DFT results

PBE gives TiTaVSi6 (P2) an average DOS within approximately ±0.4 eV of the Fermi level of 0.317 states/eV per atom.